We ran GGA-PBE on Li2MnNbO4 [Imma] and found that its DOS near EF (about ±0.4 eV) is 0.199 states/eV per atom, its spin polarization near the Fermi level is -31.39 % and its highest spin moment of any atom is 3.964 Bohr magnetons.

When Ta₂WReS₈ [Pmm2] is calculated with LDA, the DOS near EF (about ±0.4 eV) is 0.217 states/eV per atom.

We ran GGA-PBEsol on ZrTaNb4N6 [C2/m] (at 2.5 GPa) and found that its DOS near EF (about ±0.4 eV) is 0.322 states/eV per atom.

When NbWSSe₃ [P3m1] is calculated with optB88-vdW, the DOS near EF (about ±0.4 eV) is 0.435 states/eV per atom.

When Li2AgGe [R-3m] (at 6 GPa) is calculated with LDA, the DOS near EF (about ±0.4 eV) is 0.183 states/eV per atom.

When NbZr₃O₈ [P4̄m2] (-3% biaxial strain in the (001) plane) is calculated with GGA-PBE (remark: doubtful), the DOS near EF (about ±0.4 eV) is 0.272 states/eV per atom.

When HfTaNb2N4 [P3m1] (P3m1 order with 20% unlike pairs) is calculated with GGA-PBEsol, the DOS near EF (about ±0.4 eV) is 0.242 states/eV per atom.

We ran GGA-PBE on Ti₃CoSi₈ [Pm3̄m] and found that its DOS near EF (about ±0.4 eV) is 0.657 states/eV per atom.

When WTaS₄ [P3̄m1] is calculated with r²SCAN (remark: doubtful), the DOS near EF (about ±0.4 eV) is 0.314 states/eV per atom.

When W2Mo2SeTe7 [Pm] (+2% biaxial strain in the (001) plane) is calculated with PBE+D3(BJ), the DOS near EF (about ±0.4 eV) is 0.345 states/eV per atom, the elastic strain energy is 9.034 meV per atom and the half-trace of the in-plane stress tensor (compression negative) is 3.009 GPa.

We ran LDA on Co₃NiSi₈ [C2/m] (-0.5% uniaxial strain along [010]) and found that its DOS near EF (about ±0.4 eV) is 0.282 states/eV per atom.

We ran GGA-PBEsol on Hf2Zr3S10 [I4/mmm] and found that its DOS near EF (about ±0.4 eV) is 0.246 states/eV per atom.

We ran GGA-PBE on MoIrSiGe [Pmm2] (at 9 GPa) and found that its DOS near EF (about ±0.4 eV) is 0.533 states/eV per atom.

When Hf₄Co₇Ge₆ [Im3̄m] (+3% shear strain between [110] and [001]) is calculated with GGA-PBE, the DOS near EF (about ±0.4 eV) is 0.447 states/eV per atom.

We ran r²SCAN on AuInCl₄ [R3̄m] (remark: doubtful) and found that its DOS near EF (about ±0.4 eV) is 0.926 states/eV per atom.

We ran GGA-PBEsol on TiSiGe [C2/m] and found that its DOS near EF (about ±0.4 eV) is 0.332 states/eV per atom.

We ran GGA-PBE on TiVO4 [Pmc21] (+2% biaxial strain in the (001) plane) and found that its DOS near EF (about ±0.4 eV) is 0.218 states/eV per atom, its spin polarization near the Fermi level is 76.32 %, its highest spin moment of any atom is 1.015 Bohr magnetons, its elastic strain energy is 6.573 meV per atom and its half-trace of the in-plane stress tensor (compression negative) is 3.467 GPa.

We ran LDA on VCoSi [Pnma] (remark: doubtful: the average over energy may be far from the value at the Fermi level itself, and can even change the other way) and found that its DOS near EF (about ±0.4 eV) is 0.759 states/eV per atom.

When Ni₈Ge₃Si [Pmm2] is calculated with LDA, the DOS near EF (about ±0.4 eV) is 0.559 states/eV per atom.

When Hf₃Ta₂NbC₆ [C2/m] is calculated with GGA-PBE, the DOS near EF (about ±0.4 eV) is 0.284 states/eV per atom.

When TiMo₃Fe₈ [P3m1] is calculated with r²SCAN, the DOS near EF (about ±0.4 eV) is 1.333 states/eV per atom.

We ran r²SCAN+D3(BJ) on NbWMo₂S₈ [Pmm2] and found that its DOS near EF (about ±0.4 eV) is 0.269 states/eV per atom.

When Ti10Ge5Si [Amm2] (+3% biaxial strain in the (100) plane, other dimensions held) is calculated with GGA-PBE, the DOS near EF (about ±0.4 eV) is 0.737 states/eV per atom.

We ran vdW-DF-C09 on Mg₁₀GeBi [C2] (remark: doubtful: the k-mesh, or the interpolation on it, may be too coarse) and found that its DOS near EF (about ±0.4 eV) is 0.431 states/eV per atom.